{"compound": "platinum (Pt)", "space_group": "Fm-3m, #225", "system": "[011] step on the (100) surface, unreconstructed, one layer high, from the vicinal (5 -1 1) surface with terraces 6.9 Å wide", "method": "PBEsol", "lowering of the step energy by relaxation (per period) [meV]": 176, "number of missing neighbours per period (within 3.32 Å, beyond the terraces')": 1, "step period [Å]": 2.77, "step height [Å]": 1.96}